Computed values

When NiCoO2 (#166) (+2.4% biaxial strain in the (0001) plane) is calculated with MACE-MPA-0 (machine-learned potential), the cell volume per atom is 11 Å³/atom.
We ran mBJ on Ba3In2O6 (#139) and found that its calculated lowest direct bandgap is 3.162 eV.
When BaPtAu4 (Cmmm) (at 1 GPa) is calculated with HSE06, the average DOS within approximately ±0.2 eV of the Fermi level is 0.257 states/eV per atom.
When MgZn4SSe4 (#119) (-2% uniaxial strain along [001]) is calculated with optB88-vdW, the cell volume per atom is 23 Å³/atom.
We ran r2SCAN on Ga3AlBAs5 (#44) (remark: without LO-TO splitting) and found that its maximum zone-center phonon frequency (no LO-TO splitting) is 575 cm^-1.
We ran PBEsol+SOC on NaBeP (#129) and found that its calculated band gap is 1.4 eV.
We ran MACE-MPA-0 (machine-learned potential) on PbNb2O6 (C2/m) and found that its compression modulus is 91 GPa.
When gallium orthoarsenate (#65) is calculated with PBEsol, the polycrystalline transverse sound velocity is 4.325 km/s and the Debye temperature from elastic constants is 673.0 K.